Relaxed structures from a DFT study of these cases:
- a Ga vacancy with added H near the interface of amorphous SiO2 on β-Ga2O3(-201)
- a Ga vacancy near the interface of amorphous SiO2 on β-Ga2O3(-201)

They can include metastable forms and reference structures, such as a clean host or a free molecule. Learned potentials proposed many of the starting structures, and made any amorphous part.

A periodic cell (Ga59HO156Si33, charge -2), relaxed in HSE06:
249
Lattice="10.5862 0 0 0.3246 10.5813 0 0 0 27.0751" pbc="T T T"
Ga 4.105 6.828 0.325
Ga 7.994 0.578 0.36
Ga 10.265 2.878 0.658
Ga 1.763 4.749 0.679
O 9.779 1.098 0.807
O 3.513 5.147 0.804
O 5.83 7.173 0.897
O 8.044 9.384 0.876
O 8.985 6.557 1.047
O 1.436 3.009 1.077
O 2.066 0.319 1.189
O 10.775 8.883 1.242
Ga 6.379 8.833 1.348
O 6.928 1.64 1.359
O 6.289 4.463 1.426
O 3.027 7.998 1.357
O 4.114 2.356 1.451
O 9.053 3.873 1.518
O 5.125 10.1 1.491
O 0.819 5.992 1.625
Ga 4.561 4.066 2.191
Ga 0.154 0.057 2.271
Ga 5.318 1.198 2.317
Ga 7.436 3.227 2.272
Ga 6.578 6.085 2.313
Ga 9.035 8.439 2.251
Ga 2.479 2.074 2.388
Ga 1.478 7.536 2.423
Ga 3.532 9.592 2.419
Ga 9.684 5.459 2.53
O 7.213 7.984 2.956
O 9.522 10.039 3.221
O 0.783 1.52 3.258
O 2.973 3.668 3.341
O 5.061 5.664 3.33
O 1.717 9.303 3.311
O 3.481 0.72 3.442
O 5.781 2.856 3.42
O 7.95 5.289 3.409
O 10.05 7.274 3.389
O 6.382 0.064 3.568
O 8.549 2.243 3.573
O 0.151 4.343 3.646
O 4.57 8.501 3.624
O 2.342 6.497 3.721
Ga 8.033 0.59 4.142
Ga 10.225 2.666 4.173
Ga 1.847 4.796 4.199
Ga 4.055 6.85 4.255
Ga 6.208 9.025 4.258
Ga 5.585 3.073 5.241
Ga 1.566 9.41 5.234
Ga 3.419 0.884 5.308
Ga 7.772 5.202 5.271
Ga 9.923 7.317 5.271
O 5.104 1.387 5.816
O 7.298 3.509 5.777
O 9.477 5.62 5.804
O 1.035 7.745 5.776
O 3.247 9.785 5.843
O 0.051 0.034 5.948
O 6.58 6.41 5.912
O 7.896 0.699 5.997
O 2.253 2.115 6.018
O 10.086 2.795 6.015
O 4.436 4.262 6.015
O 1.669 4.885 6.032
O 8.708 8.49 5.961
O 6.034 9.188 6.047
O 3.821 7.008 6.064
Ga 0.683 1.557 7.046
Ga 2.892 3.656 7.042
Ga 2.079 6.657 7.016
Ga 9.379 10.029 6.994
Ga 6.085 0.33 7.08
Ga 8.283 2.456 7.05
Ga 10.488 4.534 7.071
Ga 5.075 5.82 7.1
Ga 7.158 7.881 7.109
Ga 4.269 8.735 7.221
O 9.484 1.22 8.034
O 3.256 5.397 8.018
O 0.536 6.076 8.036
O 5.496 7.502 8.015
O 7.608 9.662 8.031
O 6.761 1.846 8.114
O 1.084 3.301 8.081
O 8.924 3.958 8.089
O 2.652 8.166 8.095
O 10.426 8.939 8.143
O 4.845 10.362 8.087
O 6.127 4.65 8.2
O 1.693 0.468 8.254
O 3.912 2.599 8.287
O 8.262 6.765 8.259
Ga 9.942 7.272 8.776
Ga 1.494 9.383 8.828
Ga 3.355 0.953 8.917
Ga 5.586 3.043 8.916
Ga 7.747 5.13 8.946
Ga 3.157 5.52 9.835
Ga 9.328 1.326 9.895
Ga 7.414 9.809 9.878
Ga 0.907 3.459 9.967
O 4.876 5.811 10.313
O 9.159 10.219 10.286
O 0.397 1.786 10.489
O 2.598 3.882 10.49
O 7.165 8.068 10.456
O 10.117 7.444 10.554
O 3.138 1.111 10.722
O 7.489 4.859 10.736
O 1.381 9.451 10.658
O 5.976 0.267 10.843
O 5.479 3.065 10.765
O 10.259 4.587 10.766
O 4.267 8.801 10.845
Ga 5.474 7.452 10.858
O 2.202 6.592 11.008
O 8.278 2.204 11.25
H 7.78 8.049 11.277
Ga 10.2 9.144 11.535
Ga 5.788 4.782 11.732
Ga 1.455 0.726 11.835
Ga 10.755 6.195 11.752
Ga 2.638 8.436 11.823
Ga 3.561 2.736 11.87
Ga 8.75 4.135 11.908
Ga 6.398 1.756 11.961
Ga 4.643 10.405 12.006
O 8.654 8.648 12.384
O 5.997 6.529 12.456
O 10.361 0.17 12.556
O 4.113 4.386 12.661
Ga 2.919 5.741 12.678
O 2.895 10.082 12.702
O 4.731 1.54 12.768
O 1.909 2.335 12.805
O 9.057 5.849 12.83
O 0.736 7.897 12.82
Ga 9.084 1.375 12.889
O 1.217 5.166 12.949
O 6.833 3.666 13.147
O 3.516 7.365 13.149
O 5.642 9.327 13.244
O 9.665 3.072 13.287
O 7.452 0.704 13.352
Ga 7.452 9.432 13.43
Ga 0.833 3.523 13.688
Ga 5.3 7.575 13.832
Si 8.419 6.56 14.188
O 7.305 7.747 14.379
Si 0.562 7.875 14.45
Si 6.887 3.917 14.787
O 9.707 7.284 14.89
O 7.782 5.26 14.996
O 0.843 9.386 14.963
O 1.599 6.844 15.115
O 0.952 4.107 15.403
O 7.544 2.59 15.5
O 5.44 4.124 15.53
O 4.851 7.166 15.526
O 9.28 0.498 15.613
Si 1.505 5.491 15.996
Si 0.507 10.511 16.052
O 1.198 1.201 16.208
Si 8.078 1.335 16.35
O 3.07 5.296 16.348
O 3.369 2.801 16.48
Si 4.205 4.187 16.577
Si 4.869 7.993 16.849
O 6.885 0.368 16.891
O 3.909 9.326 16.883
Si 2.158 2.048 17.231
O 6.395 8.492 17.189
O 0.552 5.876 17.25
O 0.54 9.711 17.448
O 8.853 1.851 17.664
Si 6.758 9.828 17.997
O 4.747 4.517 18.098
O 4.308 7.141 18.129
O 2.972 1.045 18.183
O 1.326 2.978 18.285
O 8.044 4.25 18.278
Si 3.81 10.126 18.29
Si 10.713 6.293 18.723
O 5.37 10.196 18.813
Si 8.434 2.804 18.867
Si 4.925 5.903 18.934
O 9.117 6.504 18.935
Si 1.022 9.242 18.907
O 7.995 9.569 19.028
O 6.495 6.252 19.084
O 0.806 7.673 19.156
O 2.602 9.465 19.176
Si 7.894 5.52 19.27
O 7.109 2.221 19.609
Si 0.654 3.492 19.667
O 0.609 5.104 19.701
O 9.742 2.889 19.811
O 10.566 10.064 19.86
Si 9.015 9.786 20.267
O 4.273 5.85 20.419
O 7.919 4.924 20.774
O 1.422 3.094 21.015
O 8.129 0.436 21.134
Si 6.966 1.536 21.073
O 5.509 0.864 21.283
O 9.1 8.534 21.298
O 3.335 10.251 21.717
Si 4.39 5.55 22.007
Si 4.144 0.797 22.146
O 3.525 2.267 22.139
Si 7.289 4.293 22.12
O 7.314 2.677 22.158
Si 2.328 3.315 22.321
O 5.727 4.675 22.254
O 3.034 4.761 22.429
O 0.897 8.751 22.527
Si 9.833 8.609 22.744
Si 2.173 9.747 22.796
O 4.526 6.855 22.954
O 1.187 0.552 23.256
O 8.247 4.84 23.288
O 9.343 7.28 23.533
O 9.278 9.941 23.492
O 4.55 0.508 23.681
O 1.439 3.054 23.675
O 3.072 9.173 24.003
Si 8.285 6.2 24.159
O 6.761 6.669 24.249
Si 0.91 1.68 24.354
Si 5.243 7.181 24.4
O 5.533 8.768 24.642
Si 4.402 9.887 24.631
O 9.92 1.554 24.691
Si 8.993 0.202 24.871
O 7.679 0.69 25.63
O 8.726 5.829 25.641
O 4.314 6.676 25.595
O 1.667 1.398 25.767
O 9.929 9.675 25.896
O 4.076 10.471 26.099
O 0.255 7.221 26.282
O 1.805 9.366 26.292
Si 2.255 0.156 26.647
O 10.724 4.624 26.683
Si 0.384 8.766 26.679
Si 9.825 6.036 26.787

A periodic cell (Ga59HO156Si33, charge +3, net moment 1 μB), relaxed in HSE06:
249
Lattice="10.5862 0 0 0.3246 10.5813 0 0 0 27.0751" pbc="T T T"
Ga 8.043 0.589 0.343
Ga 4.149 6.844 0.266
Ga 10.316 2.898 0.583
Ga 1.797 4.782 0.651
O 9.81 1.131 0.848
O 3.56 5.173 0.844
O 5.864 7.175 0.9
O 8.097 9.408 0.911
O 1.488 3.034 1.079
O 8.998 6.534 1.065
O 2.111 0.344 1.213
Ga 6.426 8.837 1.264
O 10.802 8.874 1.267
O 6.974 1.633 1.398
O 3.097 7.998 1.37
O 4.195 2.405 1.497
O 6.333 4.496 1.475
O 5.202 10.122 1.521
O 9.137 3.854 1.564
O 0.888 5.98 1.676
Ga 0.177 0.07 2.244
Ga 7.498 3.238 2.231
Ga 4.604 4.246 2.254
Ga 6.679 6.137 2.312
Ga 9.086 8.447 2.258
Ga 5.441 1.136 2.401
Ga 2.404 2.09 2.421
Ga 1.53 7.556 2.394
Ga 3.567 9.608 2.359
Ga 9.753 5.464 2.518
O 7.252 7.997 2.962
O 0.789 1.525 3.302
O 3.032 3.684 3.317
O 1.778 9.329 3.3
O 9.581 10.044 3.255
O 3.554 0.819 3.393
O 5.726 2.857 3.396
O 8.015 5.318 3.442
O 5.159 5.729 3.404
O 10.103 7.284 3.403
O 8.532 2.297 3.638
O 6.433 0.087 3.67
O 0.195 4.383 3.716
O 4.578 8.58 3.666
O 2.385 6.537 3.755
Ga 8.113 0.601 4.144
Ga 10.232 2.708 4.165
Ga 1.902 4.829 4.199
Ga 4.086 6.919 4.247
Ga 6.254 9.016 4.235
Ga 5.63 3.086 5.223
Ga 1.623 9.428 5.184
Ga 3.466 0.956 5.255
Ga 7.832 5.217 5.274
Ga 10.022 7.312 5.258
O 5.145 1.413 5.836
O 7.312 3.546 5.833
O 1.109 7.786 5.826
O 3.291 9.866 5.82
O 0.131 0.055 5.945
O 9.509 5.661 5.886
O 7.959 0.705 6.015
O 2.307 2.17 5.994
O 10.129 2.826 6.037
O 6.66 6.403 6.047
O 8.806 8.484 5.989
O 4.497 4.266 6.057
O 1.762 4.937 6.061
O 3.929 7.052 6.096
O 6.085 9.15 6.062
Ga 9.494 10.042 6.949
Ga 6.161 0.348 7.033
Ga 0.766 1.576 7.004
Ga 8.364 2.462 7.03
Ga 2.936 3.687 7.057
Ga 10.558 4.562 7.073
Ga 5.105 5.801 7.079
Ga 2.158 6.69 7.061
Ga 7.285 7.899 7.073
Ga 4.307 8.82 7.092
O 9.566 1.225 8.027
O 7.69 9.669 8.002
O 6.836 1.835 8.133
O 1.171 3.329 8.075
O 8.981 3.968 8.129
O 3.359 5.449 8.124
O 0.603 6.104 8.058
O 5.523 7.575 8.106
O 2.765 8.229 8.095
O 4.957 10.36 8.127
O 10.486 8.999 8.197
O 1.768 0.521 8.26
O 3.951 2.609 8.297
O 6.135 4.742 8.316
O 8.281 6.862 8.423
Ga 5.638 3.053 8.812
Ga 10.045 7.311 8.787
Ga 1.584 9.428 8.814
Ga 3.43 0.953 8.922
Ga 7.818 5.141 8.925
Ga 9.445 1.376 9.848
Ga 7.556 9.855 9.784
Ga 1.07 3.456 9.935
Ga 5.307 7.738 9.934
Ga 3.231 5.574 9.979
H 7.713 7.506 10.345
O 9.209 10.292 10.409
O 0.492 1.828 10.528
O 2.742 3.898 10.543
O 7.039 8.185 10.497
O 4.937 6.051 10.556
O 10.087 7.505 10.588
O 1.463 9.54 10.65
O 5.604 3.131 10.686
O 10.49 4.682 10.689
O 3.248 1.136 10.757
O 7.561 5.063 10.806
O 2.172 6.809 10.811
O 4.296 8.954 10.778
O 6.24 0.154 11.059
O 8.394 2.371 11.101
Ga 10.34 9.17 11.503
Ga 5.845 4.791 11.608
Ga 0.525 6.262 11.649
Ga 8.985 4.28 11.75
Ga 1.52 0.711 11.845
Ga 2.748 8.39 11.778
Ga 6.505 1.941 11.874
Ga 3.579 2.817 11.943
Ga 4.612 10.5 12.033
O 8.672 8.659 12.547
O 10.408 0.2 12.556
Ga 9.232 1.526 12.739
O 4.842 1.631 12.731
O 4.327 4.457 12.729
O 9.343 5.958 12.677
Ga 7.348 9.886 12.689
O 2.946 10.032 12.727
O 0.799 7.987 12.793
O 1.973 2.346 12.86
O 1.532 5.191 12.938
O 3.8 7.288 13.047
O 7.57 0.957 13.189
O 9.732 3.219 13.163
O 6.831 3.653 13.179
O 5.725 9.471 13.315
Si 8.553 7.201 13.361
Ga 3.187 5.668 13.543
O 6.984 6.882 13.514
Ga 0.883 3.602 13.663
Ga 5.383 7.779 13.884
Si 0.456 8.041 14.409
Si 6.549 3.384 14.725
O 9.478 7.605 14.656
O 0.863 9.49 14.938
O 1.361 6.909 15.089
O 0.625 4.213 15.353
O 7.84 4.851 15.411
O 7.329 2.266 15.496
O 5.256 3.91 15.463
O 4.895 7.216 15.506
O 3.013 5.233 15.591
O 9.139 0.313 15.676
Si 1.334 5.523 15.911
O 7.553 5.789 16.088
Si 0.386 10.433 16.152
O 1.012 1.139 16.405
O 2.993 2.868 16.425
Si 3.954 4.135 16.433
Si 7.975 1.111 16.47
Si 4.816 8.009 16.879
O 3.881 9.346 16.87
O 6.752 0.257 17.044
O 6.352 8.401 17.25
Si 2.012 1.986 17.373
O 0.803 5.848 17.37
O 0.395 9.471 17.431
O 8.794 1.776 17.665
O 4.377 4.592 17.909
O 4.157 7.123 18.068
Si 6.668 9.702 18.149
O 3.058 1.066 18.156
O 7.992 4.134 18.243
Si 3.743 10.101 18.317
O 1.235 2.895 18.447
O 9.05 6.407 18.743
Si 10.672 6.237 18.78
Si 8.357 2.707 18.895
Si 4.78 5.877 18.87
O 6.379 6.078 18.86
Si 0.901 9.172 18.941
O 5.261 10.028 18.925
O 7.906 9.444 19.143
O 2.473 9.492 19.125
Si 7.818 5.449 19.182
O 0.712 7.615 19.28
O 7.019 2.129 19.591
Si 0.523 3.428 19.809
O 0.444 5.036 19.771
O 10.467 10.056 19.841
O 9.624 2.794 19.88
O 4.221 5.814 20.371
Si 8.948 9.746 20.35
O 7.831 4.959 20.709
Si 6.901 1.513 21.097
O 8.06 0.409 21.184
O 1.28 3.08 21.16
O 5.447 0.85 21.298
O 9.089 8.495 21.361
O 3.286 10.257 21.735
Si 4.345 5.558 21.987
O 3.477 2.286 22.129
O 7.275 2.7 22.116
Si 7.242 4.313 22.08
Si 4.088 0.812 22.162
O 5.683 4.69 22.226
Si 2.292 3.332 22.384
O 2.987 4.786 22.419
O 0.885 8.747 22.561
Si 9.835 8.592 22.798
Si 2.147 9.754 22.83
O 4.505 6.878 22.915
O 8.225 4.867 23.224
O 1.156 0.557 23.305
O 9.285 9.941 23.528
O 9.348 7.28 23.611
O 4.5 0.543 23.703
O 1.47 3.073 23.779
O 3.047 9.192 24.046
Si 8.258 6.188 24.145
O 6.741 6.67 24.249
Si 0.896 1.694 24.39
Si 5.226 7.192 24.358
Si 4.392 9.902 24.637
O 9.903 1.593 24.741
O 5.515 8.774 24.651
Si 8.99 0.227 24.876
O 7.669 0.7 25.649
O 8.683 5.766 25.638
O 4.3 6.663 25.562
O 1.625 1.389 25.828
O 9.943 9.734 25.949
O 4.083 10.476 26.131
O 10.801 7.223 26.297
O 1.824 9.33 26.355
Si 2.252 0.141 26.645
O 0.153 4.635 26.701
Si 0.375 8.767 26.68
Si 9.784 6.028 26.751

A periodic cell (Ga59HO156Si33, charge -1, net moment 1 μB), relaxed in HSE06:
249
Lattice="10.5862 0 0 0.3246 10.5813 0 0 0 27.0751" pbc="T T T"
Ga 4.09 6.824 0.318
Ga 7.977 0.578 0.356
Ga 10.24 2.89 0.66
Ga 1.74 4.755 0.69
O 9.756 1.109 0.826
O 3.49 5.154 0.831
O 5.809 7.169 0.917
O 8.028 9.387 0.891
O 1.407 3.018 1.099
O 8.965 6.557 1.066
O 2.054 0.327 1.2
Ga 6.362 8.831 1.345
O 10.756 8.889 1.256
O 6.915 1.629 1.378
O 3.014 7.994 1.372
O 4.097 2.364 1.465
O 6.274 4.462 1.456
O 5.114 10.1 1.508
O 9.036 3.868 1.559
O 0.802 5.982 1.662
Ga 4.539 4.071 2.204
Ga 0.125 0.07 2.272
Ga 5.298 1.198 2.324
Ga 7.416 3.214 2.287
Ga 6.561 6.088 2.332
Ga 9.016 8.444 2.263
Ga 2.456 2.08 2.392
Ga 1.457 7.543 2.423
Ga 3.507 9.601 2.413
Ga 9.661 5.459 2.548
O 7.187 7.992 2.975
O 9.503 10.041 3.245
O 0.761 1.519 3.283
O 1.69 9.309 3.314
O 3.462 0.731 3.446
O 5.762 2.848 3.437
O 2.952 3.672 3.361
O 7.929 5.312 3.446
O 5.048 5.666 3.361
O 10.024 7.28 3.408
O 6.355 0.074 3.61
O 8.516 2.245 3.619
O 4.535 8.522 3.65
O 10.701 4.35 3.692
O 2.305 6.513 3.752
Ga 8.013 0.584 4.171
Ga 10.2 2.663 4.192
Ga 1.819 4.802 4.205
Ga 4.023 6.863 4.239
Ga 6.182 9.031 4.268
Ga 1.51 9.425 5.215
Ga 3.394 0.909 5.299
Ga 5.576 3.042 5.252
Ga 7.75 5.205 5.298
Ga 9.901 7.317 5.28
O 7.264 3.521 5.822
O 9.449 5.633 5.846
O 1.007 7.761 5.803
O 3.194 9.81 5.821
O 5.079 1.369 5.85
O 0.014 0.035 5.982
O 7.862 0.687 6.039
O 2.218 2.12 6.028
O 10.052 2.786 6.049
O 4.416 4.234 6.027
O 6.565 6.406 6.001
O 8.69 8.494 5.984
O 1.647 4.895 6.051
O 3.828 7.012 6.068
O 5.997 9.145 6.078
Ga 2.856 3.646 7.048
Ga 2.047 6.654 7.02
Ga 9.348 10.029 7.036
Ga 6.073 0.324 7.141
Ga 0.654 1.557 7.063
Ga 8.264 2.452 7.079
Ga 10.46 4.54 7.098
Ga 5.04 5.769 7.061
Ga 7.178 7.898 7.125
Ga 4.213 8.773 7.107
O 3.241 5.395 8.024
O 9.443 1.196 8.093
O 6.731 1.863 8.127
O 1.053 3.299 8.104
O 8.895 3.964 8.109
O 0.518 6.081 8.074
O 5.412 7.523 8.064
O 2.651 8.164 8.076
O 7.583 9.635 8.102
O 4.808 10.343 8.082
O 10.399 8.942 8.186
O 1.675 0.473 8.259
O 3.879 2.602 8.299
O 6.072 4.701 8.273
O 8.236 6.781 8.296
Ga 9.92 7.276 8.821
Ga 1.492 9.38 8.801
Ga 3.337 0.946 8.921
Ga 5.555 3.05 8.911
Ga 7.737 5.136 8.969
Ga 3.091 5.479 9.837
Ga 5.264 7.641 9.949
Ga 9.295 1.263 9.953
Ga 0.86 3.428 9.992
Ga 7.411 9.616 10.025
O 4.766 5.923 10.406
O 9.139 10.143 10.411
O 0.379 1.747 10.514
O 2.555 3.867 10.521
O 6.926 7.964 10.512
O 10.065 7.439 10.607
O 1.387 9.433 10.632
O 3.145 1.138 10.727
O 4.158 8.898 10.657
O 5.464 3.089 10.76
O 10.219 4.563 10.791
O 7.476 4.859 10.755
O 6.01 0.252 10.878
O 2.133 6.585 10.987
O 8.275 2.177 11.29
Ga 10.322 9.11 11.552
Ga 5.766 4.821 11.664
Ga 10.748 6.161 11.75
Ga 2.677 8.433 11.734
Ga 1.476 0.743 11.87
Ga 3.575 2.743 11.89
Ga 4.657 10.424 11.926
Ga 6.411 1.78 11.962
Ga 8.709 4.127 11.971
H 6.725 6.964 11.987
O 8.639 8.89 12.415
O 10.39 0.164 12.583
O 4.143 4.414 12.646
Ga 2.905 5.73 12.637
O 6.211 6.412 12.625
O 2.924 10.057 12.661
O 4.747 1.546 12.763
O 1.933 2.338 12.835
O 0.709 7.902 12.836
Ga 9.111 1.367 12.948
O 1.221 5.154 12.949
O 9.073 5.874 12.853
O 3.554 7.351 13.038
O 6.903 3.671 13.154
O 5.599 9.344 13.239
O 9.688 3.069 13.316
O 7.449 0.764 13.421
Ga 7.359 9.561 13.539
Ga 0.852 3.522 13.726
Ga 5.251 7.602 13.742
Si 8.485 6.549 14.244
O 7.47 7.839 14.298
Si 0.615 7.872 14.476
Si 6.932 3.922 14.8
O 9.787 7.237 14.947
O 7.801 5.29 15.039
O 0.882 9.383 14.978
O 1.692 6.845 15.075
O 0.992 4.133 15.422
O 7.609 2.616 15.523
O 5.479 4.112 15.519
O 4.957 7.193 15.457
O 9.331 0.518 15.6
Si 1.579 5.511 15.998
Si 0.549 10.515 16.066
O 1.247 1.198 16.208
O 3.147 5.309 16.319
Si 8.13 1.345 16.36
O 3.4 2.809 16.476
Si 4.253 4.179 16.579
Si 4.945 7.991 16.806
O 6.933 0.362 16.862
O 3.973 9.315 16.851
O 6.471 8.49 17.146
Si 2.208 2.038 17.24
O 0.648 5.932 17.25
O 0.568 9.713 17.458
O 8.899 1.833 17.683
Si 6.82 9.819 17.979
O 4.795 4.509 18.097
O 4.383 7.125 18.069
O 3.045 1.031 18.163
O 1.369 2.952 18.294
O 8.085 4.24 18.273
Si 3.868 10.107 18.267
Si 10.769 6.298 18.729
O 5.427 10.165 18.792
Si 8.47 2.798 18.878
Si 4.974 5.905 18.924
O 9.168 6.49 18.916
Si 1.063 9.246 18.918
O 8.059 9.571 19.005
O 6.545 6.248 19.084
O 2.653 9.454 19.149
O 0.84 7.681 19.186
Si 7.944 5.512 19.266
O 7.135 2.22 19.605
Si 0.693 3.48 19.673
O 0.662 5.093 19.685
O 9.778 2.887 19.818
O 10.613 10.075 19.872
Si 9.056 9.794 20.265
O 4.297 5.882 20.397
O 7.971 4.916 20.77
O 1.458 3.079 21.02
O 8.146 0.438 21.125
Si 6.98 1.535 21.07
O 5.521 0.864 21.277
O 9.127 8.54 21.294
O 3.343 10.255 21.728
Si 4.408 5.566 21.987
Si 7.312 4.297 22.109
Si 4.165 0.791 22.156
O 3.552 2.264 22.178
O 7.323 2.68 22.153
O 5.753 4.698 22.217
Si 2.355 3.316 22.33
O 3.059 4.764 22.406
O 0.906 8.756 22.543
Si 9.843 8.615 22.75
Si 2.182 9.754 22.808
O 4.527 6.861 22.953
O 1.196 0.558 23.271
O 8.255 4.845 23.29
O 9.341 7.29 23.538
O 9.283 9.947 23.498
O 4.587 0.482 23.684
O 1.453 3.066 23.681
O 3.076 9.179 24.019
Si 8.28 6.207 24.156
O 6.754 6.667 24.244
Si 0.912 1.694 24.357
Si 5.235 7.171 24.406
Si 4.408 9.886 24.647
O 9.92 1.566 24.695
O 5.523 8.751 24.697
Si 8.993 0.213 24.87
O 7.677 0.702 25.632
O 8.707 5.845 25.648
O 4.305 6.644 25.596
O 1.652 1.413 25.784
O 9.919 9.689 25.91
O 4.068 10.489 26.108
O 0.243 7.225 26.31
O 1.797 9.371 26.311
Si 2.244 0.168 26.651
O 10.693 4.629 26.707
Si 0.372 8.775 26.689
Si 9.798 6.047 26.795
